With r²SCAN on HSE06 geometries, we obtain for O(i) in wurtzite GaN (P6_3mc) (charge -1, spin 1/2, about Cs symmetry, nucleus: Ga with 4 N at 1.94 to 2.01 Å and 1 O at 2.11 Å, 1.94 Å from the atom with the most spin, mean of 2 alike) (remark: this charge is never the stable one; the isotropic part lacks core polarization; in a test radical the isotropic part was over 25% off the all-electron value) a ⁶⁹Ga isotropic hyperfine coupling of -53.3 MHz and an anisotropic part (A∥ − a_iso)/2 of the ⁶⁹Ga hyperfine interaction of 2.04 MHz.